amorphous MoO<sub>3</sub> with 4.1 OH/nm² (model of the native oxide on Mo), H2O adsorbed on a full inhibitor layer of aniline (bound by aniline + OH* → C6H6N* + H2O; 2.7 per nm²), slab cell with a surface area of 1.46 nm²
functional: r2SCAN+rVV10
remark: one patch of a glass that a learned potential made
nearest-neighbour distance from the molecule's O to surface Mo: 2.44 angstrom
nearest-neighbour distance from the molecule's H to surface O: 1.96 angstrom
Bader net charge of the adsorbate: 0.04 e

bare Mo(110), bis(acetylacetonato)dioxomolybdenum adsorbed on a full inhibitor layer of acetic acid (bound by AcOH → C2H3O* + O* + ½ H2; 3.9 per nm²), less one molecule per cell,, 1.54 nm² cell
functional: r2SCAN+rVV10
nearest-neighbour distance from the molecule's O to surface Mo: 2.05 angstrom
Δz of the precursor's Mo from the undisturbed layer's top heavy atom, positive above it: -0.3 angstrom
Bader net charge of the adsorbate: -1.10 e